DFT results

Crystal, Symmetry, Functional, Remark, Theoretical density [g/cc], ⟨d_NN⟩ [Å], a-axis lattice constant [Å], b [Å], Cell parameter along the c axis [Å], Average of the 6 shortest interatomic distances from the Fe site [Å]
FeGe₂Te₂Se, P1, GGA-PBEsol, not the ground state, 6.611, 2.617, 6.869, 6.895, 7.017, 2.744